Calculated properties

formula	symmetry	system	method	remark	substitution energy [eV]
Li2NiO6I	R3	Cu substituting for Ni, 1 in 4	vdW-DF2	doubtful: it includes the strain energy of another functional's geometry	1.1
CaPd$_4$Ge$_2$	P4$_2$/mnm	Ag dopant on a Pd site, substituted fraction x = 1/16	HSE06	-	1.1
Si$_8$CGe$_7$	Pm	Al dopant on a Si site (site 3 of 8), substituted fraction x = 1/16	MACE-MPA-0 (machine-learned potential)	-	0.3
Pb$_3$S$_2$Se	C2/c	Sb dopant on a Se site, substituted fraction x = 1/6	r2SCAN	doubtful	1.9
La$_2$Ir$_2$Ni	C2/m	Co dopant on an Ir site, substituted fraction x = 1/12	PBEsol	-	1.0
Nb$_3$Au$_2$	I4/mmm	Cu dopant on an Au site, substituted fraction x = 1/10	rev-vdW-DF2	doubtful: it includes the strain energy of another functional's geometry	0.5
Ba$_7$Ca	Fm$\bar{3}$m	Li dopant on a Ca site, substituted fraction x = 1/4	r2SCAN	-	0.3
Ca$_4$Al$_6$O$_{13}$	I$\bar{4}$3m	Cu dopant on a Ca site, substituted fraction x = 1/8	PET-OMat-S (machine-learned potential)	-	6.3
Fe$_2$NiB$_2$	P4/mbm	Co dopant on a Fe site, substituted fraction x = 1/16	PBEsol	-	0.2
BeAg2SnTe4	I-42m	Hg substituting for Ag, 1 in 8	HSE06	doubtful: it includes the strain energy of another functional's geometry	0.3
NbRh$_2$Pt	P4/mmm	Ta dopant on a Nb site, substituted fraction x = 1/8	PBEsol	-	-0.3
HfPtNiZn	I$\bar{4}$m2	Sc dopant on a Hf site, substituted fraction x = 1/8	optPBE-vdW	doubtful: it includes the strain energy of another functional's geometry	-0.3